Simulation summary

cubic BN (F-43m, #216), Mg<sub>B</sub>-Mg<sub>B</sub> pair, charge -1, spin 1/2, about C2v symmetry, nucleus: B with 4 N at 1.51 to 1.58 Å, 2.95 Å from the atom with the most spin, mean of 4 alike
functional: DD-PBE0 on HSE06 geometries
¹¹B Fermi contact term A<sub>iso</sub>: -4.21 MHz
A<sub>dip</sub>(¹¹B) (A∥ = A<sub>iso</sub> + 2A_dip): 0.62 MHz
C<sub>Q</sub>(¹¹B): -0.49 MHz
atomic spin population (Voronoi partitioning): -0.003 electrons